Computed values

crystal & symmetry & theory & result \\
\hline
Cu3Sc4O8 & R-3m & DFT (r2SCAN) & bulk modulus 122 GPa \\
Hf6NiPd & Pm-3 & DFT (r2SCAN) & calculated band gap 0.0 eV \\
SrIn2As2 & P63/mmc & hybrid DFT (HSE06) & magnetic moment 0.0 μB/atom \\
GeNb2Mo4S12 & Pnnm & DFT (r2SCAN) & shear modulus 39 GPa; Young's modulus 95 GPa \\